{"formula": "gaseous Mo(vtms)(CO)4⁺", "case": "cation of: tetracarbonyl(vinyltrimethylsilane)molybdenum", "xc": "ωB97M-V//ωB97X-D3(BJ)", "remark": "a structure keeps a stray imaginary mode", "spin multiplicity of the ground state": 2}
{"formula": "gaseous Cr(CO)5(OH2)⁺", "case": "cation of: aquapentacarbonylchromium", "xc": "ωB97M-V//ωB97X-D3(BJ)", "spin multiplicity of the ground state": 2}
{"formula": "gaseous Mo(SiH3O)2(acac)2", "case": "acac: acetylacetonate", "xc": "ωB97M-V//ωB97X-D3(BJ)", "ground-state spin multiplicity": 3}
{"formula": "gaseous Ni(CH3N(CH3)NH)Cp", "xc": "ωB97M-V//ωB97X-D3(BJ)", "ground-state spin multiplicity": 1}
{"formula": "gaseous Mo(N(CH3)2)3I", "xc": "ωB97M-V//ωB97X-D3(BJ)", "ground-state spin multiplicity": 1}
{"formula": "gaseous Ni(EtCp)(HCOO)", "xc": "ωB97M-V//ωB97X-D3(BJ)", "ground-state spin multiplicity": 3}
{"formula": "gaseous VH(OEt)3⁺", "case": "rearranged, cation of: triethoxohydridovanadium", "xc": "ωB97M-V//ωB97X-D3(BJ)", "spin multiplicity of the ground state": 3}
{"formula": "gaseous Ir(OH)4F2", "xc": "ωB97M-V//ωB97X-D3(BJ)", "ground-state spin multiplicity": 4}
{"formula": "gaseous CoCp(PMe3)", "case": "name: (cyclopentadienyl)(trimethylphosphine)cobalt", "xc": "ωB97M-V//ωB97X-D3(BJ)", "spin multiplicity of the ground state": 3}